Crystal; Symmetry; System; Theory; Remark; Result
PH3/TiC(100) adsorption system with a bare substrate; -; associative (non-dissociative) adsorption at 0.82 nm⁻²; rev-vdW-DF2; at best metastable, as a reacted form is lower in r2SCAN+rVV10; shortest adsorbate–surface P–Ti distance 2.64 Å
Br-covered Ag(111) at a coverage of 6.9 Br atoms/nm², starting from the clean surface; -; reaction Br(g) → Br(surface), 0.86 nm² surface cell; r²SCAN+rVV10; "this method missed its lab check; a rebuilt layer, which a real surface needn't reach"; cumulative average reaction energy up to this coverage, starting from zero -2.86 eV
substitutional Sn on Al sites at the (112)[1-10] symmetric tilt grain boundary of θ-phase CuAl2; -; one solute per 0.83 nm² of GB, occupying the Al site that is most compressed; r2SCAN; not checked against measurements; ΔE_seg from a substitutional site in bulk CuAl2 (negative = attractive) 0.51 eV
tetragonal titanium(IV) oxide (TiO2); No. 136; rutile-type structure, shear on (110) along [001], other stresses relaxed; r2SCAN; past the first instability in r2SCAN; "shortest Ti–O bond length at peak stress among bonds present in the unstrained crystal 1.86 Å; max. Ti-O interatomic distance at max. stress (zero-strain neighbor list) 2.15 Å"
gas-phase formation of ZrH4 and SiH3Cl from ZrH3Cl and SiH4 via ligand exchange; -; -; ωB97X-D3(BJ); -; "interatomic distance R(Zr-H) of the newly created bond in the first product 1.85 Å; Mayer's bond order for the new zirconium-hydrogen bond in the first-listed product 0.96; q_Hirshfeld(Zr) in product 1 0.73 e; distance between the newly bonded Si and Cl atoms in the second product 2.05 Å; Si–Cl Mayer bond order in the second product (new bond) 1.13; Hirshfeld charge at the Si center of the second product 0.34 e"
In-Ga-Zn oxide (amorphous, 5:1:6 metal atomic ratio); -; "O atom (bonded to 2 In and 2 Zn; 2.41 Å from the defect) at interstitial H (charge -1; as H on metal; nearest metals Zn at 1.6 Å, Zn at 1.9 Å, In at 2.0 Å, Zn at 2.2 Å and In at 3.4 Å)"; LAK on r²SCAN geometries; "such values missed their lab check; a learned potential made the glass; usually not the lowest form at this charge"; ¹⁷O C_Q 2.24 MHz
Ta(NMe2)5 adsorbed on hydroxylated hexagonal La2O3(0001), with 10.0 OH per nm²; -; coverage 0.83 per nm², intact; r²SCAN+rVV10; "one of several forms of this termination; the surface is metastable, as it has a lower form; a bond of the surface opens"; "net Bader charge of the adsorbate -0.11 e; vacuum energy level shift on adsorption 0.94 eV"
3C-carborundum; -; interstitial Pt atom (Pt_i), defects of charge +2, ignoring scattering from mobile carriers; r²SCAN + T-matrix and Boltzmann transport; "this method missed its lab check on dopants that give free carriers; the defect's scattering is probably a little low; may not be converged in the phonon mesh"; "lattice thermal conductivity κ_L (300 K, 1e17 defects/cm³) 500 W m-1 K-1; lattice thermal conductivity at room temperature for a defect concentration of 1 × 10¹⁸ cm⁻³ 468 W m-1 K-1; lattice thermal conductivity κ_l (300 K, 1e19 defects/cm³) 338 W m-1 K-1; lattice thermal conductivity κ_L (300 K, 1e20 defects/cm³) 130 W m-1 K-1"
carbon-depositing step CCCC* → CCC* + C* on mixed aluminum/ruthenium-terminated RuAl(110); -; -; harmonic transition-state theory on RPBE//rev-vdW-DF2; -; "log10 of the forward rate constant in s⁻¹ at 200 °C 0.7; log10 of the forward rate constant in s⁻¹ at 300 °C 2.9; log10 of the forward rate constant in s⁻¹ at 400 °C 4.5; log10 of the reverse rate constant in s⁻¹ at 300 °C, per site at unit coverages 1.0"
orthorhombic Cu3Sn intermetallic; No. 59; D0a, axes ordered b < c < a, shear system (010)[100] with the remaining five stress components relaxed; r2SCAN; -; "shear-induced dilatation at 1.4% shear strain 0.0 %; shear-induced dilatation at 3.5% shear strain 0.0 %; shear-induced dilatation at 7% shear strain 0.1 %; shear-induced dilatation at 10.5% shear strain 0.4 %; shear-induced dilatation at 14% shear strain 0.6 %; shear-induced dilatation at 17.5% shear strain 1.0 %"
amorphous gallium zinc oxide with an atomic Ga:Zn ratio of 5:1; -; "Ga atom (neighbours O at 1.86, 1.87, 1.96 and 2.18 Å; H at 1.55 Å; nearest metal Ga at 2.77 Å; 1.55 Å from the defect) at interstitial H (charge -1; as H on metal; nearest metals Ga at 1.6 Å, Ga at 2.1 Å, Ga at 2.5 Å, Ga at 3.0 Å and Ga at 3.7 Å)"; r2SCAN; "such values missed their lab check; a learned potential made the glass; usually not the lowest form at this charge; includes a lasting rearrangement of the glass"; "⁷¹Ga quadrupole coupling constant (C_Q) -26.1 MHz; EFG tensor asymmetry 0.35"
Mo(110), with half a layer of O in threefold hollows (2×1); -; Cl atom (bonded to W, and to 3 Mo of the surface) of intact adsorbed WCl5, coverage 0.89 per nm²; r²SCAN ΔSCF on r²SCAN+rVV10 geometries; "not checked against measurements; partly dissociated, with a bond stretched by over 18%; at best metastable, as a reacted form is lower"; "Cl 2p3/2 BE shift (after adding the work function of the surface without adsorbates, reference: Cl attached to H in HCl vapor) -3.19 eV; Cl 2p3/2 BE shift, initial-state part (adsorbate-free surface WF added, reference: Cl bonded to H in gas-phase HCl) 1.12 eV; electronic relaxation part of the work-function-corrected chlorine 2p3/2 XPS shift vs. Cl attached to H in HCl vapour (Φ of the adsorbate-free surface added) -4.31 eV"